Calculated properties

BiCdPSi (No. 24), +1.2% uniaxial strain along [010] / r2SCAN / volume 26.8 Å³ per atom
dipotassium disulfide (KS) (No. 194) / PBEsol / volume 29.2 Å³ per atom